First-principles data

1. NbRuAg2O6 (#148): r²SCAN largest atomic magnetic moment 1.34 μ_B, saturation magnetization 0.00 T, energy by which FM order is favored over the best competing order -147 meV per magnetic atom
2. Ta4W3Ge (I4/mcm): r²SCAN volumetric mass density 16.53 g/cm^3, cohesive energy 7.50 eV/atom, electronic density of states at the Fermi level N(E_F) 0.41 per eV per atom
3. PbRhEr (#189): GGA-PBE volumetric mass density 12.13 g/cm^3, energy relative to competing phases -27 meV atom⁻¹, electronic density of states at the Fermi level N(E_F) 0.66 per eV per atom
4. Lu2Pm4O9 (#8): r²SCAN cell volume per atom 15 Å³/atom